Computed values

Crystal & Space group & Theory & PBE magnetic anisotropy constant K [MJ/m³] & Magnetocrystalline anisotropy energy per magnetic atom (PBE) [meV] & GGA-PBE orbital moment μ$_{L}$ of the atom with the largest local moment [Bohr magnetons] \\
\hline
F$_{7}$FeRe & Cm, monoclinic & PBE with spin-orbit coupling in second variation & 1.25 & 0.500 & 0.035 \\
FeInLi$_{2}$O$_{4}$ & I$\bar{4}$m2, tetragonal & PBE with spin-orbit coupling in second variation & 2.04 & 1.017 & 0.032 \\
BaFe$_{7}$La & R$\bar{3}$m, rhombohedral & PBE with spin-orbit coupling in second variation & -0.59 & -0.082 & 0.053 \\
Br$_{2}$Cl$_{4}$K$_{2}$Re & I4/m, tetragonal & PBE with spin-orbit coupling in second variation & -2.74 & -4.188 & -0.139 \\
Fe$_{3}$Rh & P4/mmm, tetragonal & PBE with spin-orbit coupling in second variation & 0.77 & 0.061 & 0.065 \\